Calculated properties

the gas-phase dissociation SiClBrI → SiBrI + Cl
functional: r²SCAN-D4//ωB97X-D3(BJ)
remark: not checked against measurements
bond dissociation energy at 0 K: 3.17 eV

gas-phase dissociation C5Me5H → C10H15 (SMILES [CH2]C1=C(C)C(C)C(C)=C1C) + H, parent molecule: pentamethylcyclopentadiene
functional: ωB97M-V//ωB97X-D3(BJ)
remark: not checked against measurements
bond dissociation energy at 0 K: 3.62 eV